{"compound": "FeRh2Ti3", "space_group": "No. 123", "method": "DFT-PBEsol", "mass density [g/cm3]": 8.146, "mean distance to the closest neighbouring atom [angstrom]": 2.596, "unit-cell edge length a [angstrom]": 2.921, "lattice constant c [angstrom]": 9.683, "d_avg (Ti site to first-shell neighbours) [angstrom]": 2.748}
{"compound": "B8InTa3", "space_group": "No. 191", "method": "DFT-r2SCAN", "mass density [g/cm3]": 9.749, "mean distance to the closest neighbouring atom [angstrom]": 2.040, "unit-cell edge length a [angstrom]": 3.069, "lattice constant c [angstrom]": 15.54, "mean In-site bond distance (CN = 12) [angstrom]": 3.199}
{"compound": "Na3S4Sb", "space_group": "No. 215", "method": "DFT-r2SCAN", "mass density [g/cm3]": 2.313, "mean distance to the closest neighbouring atom [angstrom]": 2.503, "unit-cell edge length a [angstrom]": 6.118, "mean Na-site bond distance (CN = 4) [angstrom]": 2.765}
{"compound": "HfZrPt2S6Se2", "space_group": "Cm", "method": "r2SCAN+D3(BJ)", "mass density [g/cm3]": 6.522, "mean distance to the closest neighbouring atom [angstrom]": 2.489, "unit-cell edge length a [angstrom]": 23.38, "b-axis length [angstrom]": 3.632, "lattice constant c [angstrom]": 6.290, "conventional unit cell angle β [deg]": 105.6}
{"compound": "AgCu2W", "space_group": "No. 123", "method": "DFT-r2SCAN", "mass density [g/cm3]": 12.40, "mean distance to the closest neighbouring atom [angstrom]": 2.689, "unit-cell edge length a [angstrom]": 2.695, "lattice constant c [angstrom]": 7.725, "mean Cu-site bond distance (CN = 12) [angstrom]": 2.707}
{"compound": "Cu2GeSiSr", "space_group": "No. 107", "method": "DFT-r2SCAN", "mass density [g/cm3]": 5.882, "mean distance to the closest neighbouring atom [angstrom]": 2.587, "unit-cell edge length a [angstrom]": 4.202, "lattice constant c [angstrom]": 10.09, "mean Cu-site bond distance (CN = 4) [angstrom]": 2.448}
{"compound": "K2LaBiSe4", "space_group": "P2/m", "method": "DFT-r2SCAN", "mass density [g/cm3]": 4.886, "mean distance to the closest neighbouring atom [angstrom]": 3.075, "unit-cell edge length a [angstrom]": 7.551, "b-axis length [angstrom]": 4.367, "lattice constant c [angstrom]": 8.051, "conventional unit cell angle β [deg]": 108.3}
{"compound": "Ca2FN", "space_group": "No. 227", "method": "DFT-r2SCAN", "mass density [g/cm3]": 3.070, "mean distance to the closest neighbouring atom [angstrom]": 2.435, "unit-cell edge length a [angstrom]": 9.930, "mean interatomic distance between calcium and its 6 nearest neighbouring atoms [angstrom]": 2.487}